Al3GaP4 in P-43m was studied in PET-MAD-S 1.6+D3(BJ) (machine-learned potential), where its ΔH_mix relative to GaP (F-43m) and AlP (F-43m) equals 0.696 meV per atom.

Within GGA-PBEsol, rhombohedral Cd2Hg6SeSTe6 in R3m, no. 160 is found to have an E_f of -0.20 eV per atom.

Within GGA-PBEsol, the (010) facet of orthorhombic titanium niobium silicide (TiNbSi4) in Amm2, no. 38 (5.3 Å film) is found to have an E_vac − EF of 4.60 eV.

B_Si (site 2 of 2) in tetragonal HfZrSi2O8 in I-4m2, no. 119 (25% B) was studied in GGA-PBE, where its calculated largest energy gap near the Fermi level equals 4.211 eV and its calculated E_LUMO − E_HOMO equals 0.000 eV.

Within GGA-PBEsol, monoclinic SnSiO4 in C2, no. 5 is found to have a mh* (harmonic average over directions) of 2.176 m₀, a Voigt–Reuss–Hill shear modulus of 13.04 GPa, a modulus of elasticity (Hill average) of 32.59 GPa, a Poisson's ratio (Voigt–Reuss–Hill average) of 0.250, a longitudinal wave speed cL in a polycrystal of 3.457 km s⁻¹ and an isotropic aggregate VS of 1.996 km s⁻¹.

Within r²SCAN, the (010) facet of orthorhombic hafnium zirconium nitride (HfZr2N3) in Pmmn, no. 59 (9.2 Å film) (remark: doubtful: it includes the strain energy of another functional's geometry) is found to have an E_surf of 1.65 J/m².

Co3Pd in Pmmm was studied in MEAM (force field) (remark: without LO-TO splitting), where its highest-frequency Γ mode without LO–TO splitting equals 321 cm-1.

Within r²SCAN, Sb_S in rock-salt MgS in Fm-3m, no. 225 (1 in 27) is found to have a cell parameter a of 5.237 Å, a doped-site bond distance d_avg, averaged over the 6 nearest neighbours of 2.771 Å and a per-atom volume change ΔV/V0 of 1.968 %.

orthorhombic calcium iodide (CaI2) in Pnnm, no. 58 was studied in r²SCAN, where its cell parameter a equals 7.146 Å, its b-axis length equals 7.600 Å, its c lattice constant equals 4.628 Å, its mass density equals 3.883 g cm⁻³, its mean distance to the closest neighbouring atom equals 3.134 Å and its average distance from I to its 3 nearest neighbors equals 3.147 Å. Experiment gives CaI2 (P-3m1) a density of 3.96 g/cm³ (288 to 298 K).

The (010) surface of orthorhombic ZnSb in Pbca (11.5 Å film) was studied in GGA-PBE (remark: doubtful: it includes the strain energy of another functional's geometry), where its E_surf equals 0.31 J/m².

Within GGA-PBE, Ta_Hf in monoclinic HfO2 (25% Ta) is found to have a net spin magnetization integrated over the cell of 0.957 Bohr magnetons.

Within GGA-PBEsol, an atomically thin sheet of Ga6Te2SeS3 (remark: doubtful: it includes the strain energy of another functional's geometry) is found to have an E_f of -0.48 eV per atom.

Within GGA-PBEsol, the (100) surface of HfZrO4 in Pmmn (5.4 Å film) is found to have an E_surf of 1.83 J/m².

Cl_Br in a sheet of MoAsBr (1 in 12) was studied in PET-OMat-S (machine-learned potential), where its substitution energy equals -0.64 eV.

The (110) surface of BeNi in Pm-3m (9.1 Å film) was studied in r2SCAN+rVV10, where its electronic density of states near the Fermi level (within about 0.2 eV) equals 0.391 states/eV per atom.

Within revPBE+D3(BJ), InGaSSe in P3m1 is found to have a calculated largest energy gap near the Fermi level of 0.831 eV and a calculated E_LUMO − E_HOMO of 0.831 eV.

P_Ga^{0} in orthorhombic InGaPAs in I2_12_12_1, no. 24 (32-atom cell, from the pure elements) was studied in GGA-PBE, where its formation enthalpy equals 2.19 eV.

Within WC, trigonal In3NPSb in P3m1, no. 156 is found to have an electronic density of states near the Fermi level (within about 0.4 eV) of 0.209 states/eV per atom.

Within GGA-PBEsol, orthorhombic perovskite CaRuO3(100) surface (8.3 Å film) is found to have an E_vac − EF of 4.53 eV.

tetragonal HfSiO4(110) surface in I4_1/amd, no. 141 (4.7 Å film) was studied in PBE0@PBE, where its ionization potential (IP) equals 9.50 eV.

Within HSE06@PBE, a neutral H vacancy in a sheet of Si3H (32-atom cell) is found to have an ionization potential (IP) of 4.97 eV.

The (11-20) facet of hexagonal lithium gallium germanide (LiGaGe) in P6_3mc, no. 186 (10.5 Å film) was studied in LDA, where its electron affinity (EA) equals 4.19 eV.

Within LDA, V_F^{0} in cubic rubidium silver fluoride (RbAgF3) in Pm-3m, no. 221 (35-atom cell, from the pure elements) is found to have a formation enthalpy of 2.49 eV.

Within PBE+D3(BJ), monoclinic hafnium zirconium selenide (Hf2ZrSe6) in C2/m, no. 12 is found to have a cell parameter a of 13.73 Å, a b-axis length of 3.726 Å, a c lattice constant of 8.851 Å, a mass density of 7.012 g cm⁻³, a mean distance to the closest neighbouring atom of 2.667 Å and a β (conventional cell) of 105.3 degrees.